DFT results

rev-vdW-DF2 gives adsorbed CNC(CH2)NC on Rh(111) a shortest C–Rh bond length between adsorbate and surface of 2.02 Å, a longest C–N bond in the adsorbed species of 1.39 Å, a carbon–carbon bond length in the adsorbate of 1.36 Å and a C-H bond length of the adsorbed species of 1.09 Å.